First-principles data

Al3 Hf2 Rh1 in R-3m, neutral Al vacancy (VAl), supercell of 24 atoms by optB86b-vdW → density of states within about 0.4 eV of the Fermi level 0.803 states/eV per atom
Na2ZnSnS4 in I-42m by HSEsol → mean electron mass 0.27 m_e
C1 Te2 Y4 in C2/m by vdW-DF-cx (remark: doubtful: the average over energy may be far from the value at the Fermi level itself, and can even change the other way) → density of states within about 0.2 eV of the Fermi level 0.649 states/eV per atom
(001)-oriented Cu1 Pt2 surface in I4/mmm, 11.2 Å thick film by LDA+SOC → density of states within about 0.2 eV of the Fermi level 1.310 states/eV per atom